When a Ge atom occupying a Mg lattice site in layered hexagonal MgMoN2 (substitution level 1/8) is calculated with r2SCAN meta-GGA, the a-axis lattice constant is 2.916 angstrom, the c is 10.64 angstrom, the average distance from the dopant site to its 6 nearest neighbors is 2.193 angstrom and the relative change in volume per atom is 1.491 %.
When Tl2Cr2PbO8 (R-3m) is calculated with r2SCAN meta-GGA, the a-axis lattice constant is 5.747 angstrom and the c is 21.72 angstrom.
When scandium pyrosilicate (Sc2Si2O7) (P21/c, No. 14) is calculated with r2SCAN meta-GGA, the a-axis lattice constant is 4.686 angstrom, the b-axis length is 10.20 angstrom, the c is 5.303 angstrom, the density is 3.403 g/cm^3, the mean NN distance is 1.708 angstrom and the β (conventional cell) is 96.71 °. Experiment gives Sc2Si2O7 (C2/m) a density of 3.39 g/cm³.
We ran r2SCAN meta-GGA on Ta substituting for Zr (next to 4 Mo and 9 Zr) in Zr5Mo (P4/mmm) (1 in 20) and found that its a-axis lattice constant is 3.343 angstrom, its c is 11.59 angstrom, its average distance from the dopant site to its 13 nearest neighbors is 3.073 angstrom and its relative change in volume per atom is -1.032 %.
When a Hf atom occupying a Zr lattice site in ZrNi3Si2 (P6/mmm, No. 191) (substitution level 1/6) is calculated with r2SCAN meta-GGA, the a-axis lattice constant is 4.963 angstrom, the c is 3.619 angstrom, the average distance from the dopant site to its 18 nearest neighbors is 2.997 angstrom and the relative change in volume per atom is -0.211 %.
We ran r2SCAN meta-GGA on Rb3KH4 (Pm-3m) and found that its a-axis lattice constant is 5.929 angstrom.
We ran r2SCAN meta-GGA on a Li atom occupying a Ga lattice site in IrPdCuGa (F-43m, No. 216) (substitution level 1/8) and found that its a-axis lattice constant is 5.984 angstrom, its average distance from the dopant site to its 8 nearest neighbors is 2.604 angstrom and its relative change in volume per atom is -0.527 %.
When an Ag atom occupying a Pd lattice site (next to 2 As) in Pd10CdGaAs2 (Pmmm, No. 47) (doped with 10% silver) is calculated with r2SCAN meta-GGA, the a-axis lattice constant is 3.945 angstrom, the b-axis length is 7.039 angstrom, the c is 8.092 angstrom, the average distance from the dopant site to its 2 nearest neighbors is 2.658 angstrom and the relative change in volume per atom is 1.383 %.
We ran r2SCAN meta-GGA on a Re atom occupying a Sn lattice site in α-PbO2-type tin(IV) oxide (substitution level 1/8) and found that its a-axis lattice constant is 4.709 angstrom, its b-axis length is 5.736 angstrom, its c is 5.243 angstrom, its average distance from the dopant site to its 6 nearest neighbors is 2.031 angstrom and its relative change in volume per atom is -0.531 %.
We ran r2SCAN meta-GGA on TiFePt2 (I4/mmm) and found that its a-axis lattice constant is 3.888 angstrom, its c is 7.645 angstrom, its density is 14.19 g/cm^3, its mean NN distance is 2.726 angstrom and its separation of the closest pair of atoms is 2.726 angstrom.
We ran HSE06 hybrid DFT on a Sb atom occupying a S lattice site in KNa2PO3S (Cm, No. 8) (substitution level 1/4) and found that its a-axis lattice constant is 7.966 angstrom, its b-axis length is 8.059 angstrom, its c is 5.544 angstrom, its d_avg (doped site to nearest atom) is 2.445 angstrom and its relative change in volume per atom is 5.254 %.
We ran r2SCAN meta-GGA on a Sb atom occupying a Fe lattice site in iron disilicide (FeSi2) (P4/mmm, No. 123) (substitution level 1/8) and found that its a-axis lattice constant is 2.797 angstrom, its c is 5.122 angstrom, its average distance from the dopant site to its 8 nearest neighbors is 2.687 angstrom and its relative change in volume per atom is 9.238 %.